First-principles data

We ran B3LYP-D4/C-PCM on the second transition state in the aqueous cleavage of the Si-Cl bond of SiCl2(OH)-Cl by HF (3 further explicit waters, etchant at 1 mol/L, associative path; at this point: Si-Cl breaks) and found that its Si–Cl distance to the leaving group is 2.609 Å and its imaginary frequency magnitude is 99 1/cm.
We ran rev-vdW-DF2//r²SCAN+rVV10 on the reaction F* + H* → HF(g) (recombinative desorption) at the two atoms of one dimer (Si-F and Ge-H) on otherwise clean Si(001)-2×1 (2.36 nm² cell) (remark: not checked against measurements) and found that its E(separated products) − E(initial state) is 2.30 eV, its reaction energy (to the adsorbed products, before desorption) is 2.05 eV and its desorption energy of the gas-phase product is 0.25 eV.
We ran r2SCAN meta-GGA on an O atom (bonded to 1 In, 1 Ga and 2 Zn; 3.73 Å from the defect) at interstitial H (charge -1; as H on metal; nearest metals Zn at 1.7 Å, Zn at 1.7 Å, Ga at 2.5 Å, Zn at 3.0 Å and Ga at 3.2 Å) in amorphous In-Ga-Zn oxide (In:Ga:Zn = 1:1:2) (remark: not checked against measurements; a learned potential made the glass; usually not the lowest form at this charge; without the cell's charged background, about 0.2 eV higher per unit of positive charge; with the core hole its sign may differ) and found that its initial-state O 1s binding energy relative to the average for oxygen in the defect-free film is 0.10 eV and its change in the atom's initial-state O 1s binding energy on introducing the defect is 0.05 eV.
We ran ωB97M-V//r²SCAN+rVV10 on 1-octanethiol adsorbed on non-crystalline SiO2 with 4.1 surface OH groups per square nanometer (2.90 nm² cell) (remark: not checked against measurements; one patch of a glass that a learned potential made; the slab has a lower form) and found that its adsorption energy for molecular (undissociated) adsorption, negative if favorable is -1.04 eV.
When the reaction B(PH3)(g) → B(g) + PH3(g) is calculated with ωB97M-V//ωB97X-D3(BJ) (remark: not checked against measurements; a ground state's spin is unsure), the energy required to break the bond at T = 0 K is 0.38 eV.
We ran HSE06 hybrid DFT on interstitial H in amorphous In-Ga oxide (In:Ga = 1:2) (mean over 3 sites with 1 In + 2 Ga around the hydroxyl's O) (remark: a learned potential made the glass; not checked against measurements) and found that its lowest barrier for a single proton hop to another O in the +1 charge state is 0.54 eV.
We ran B2GP-PLYP-D3(BJ)//ωB97X-D3(BJ) on the gas-phase dissociative ionization e⁻ + Mg(tBu)Cl → Mg(tBu)⁺ + Cl + 2 e⁻ (remark: not checked against measurements) and found that its Eth (thermochemical, 0 K) is 10.90 eV.
We ran ωB97M-V//ωB97X-D3(BJ) on the gas-phase ligand exchange Pt(CH3)3Cp + BH3 → PtH(CH3)2Cp + BH2CH3 (remark: not checked against measurements) and found that its heat of reaction ΔH at 298 K is -71.8 kJ/mol, its ΔG of reaction at 100 °C and 1 bar is -78.8 kJ/mol, its ΔG of reaction at 200 °C and 1 bar is -81.0 kJ/mol, its ΔG of reaction at 300 °C and 1 bar is -83.2 kJ/mol and its ΔG of reaction at 400 °C and 1 bar is -85.4 kJ/mol.